Computed values

RPBE run on antifluorite Rb2O in Fm-3m finished: E_form = -0.75 eV per atom; vs lab value: formation enthalpy = -78.9 kcal/mol, or -1.14 eV/atom (marked doubtful in source)
PBEsol run on hexagonal Sc3In in P63/mmc finished: E_form = -0.33 eV per atom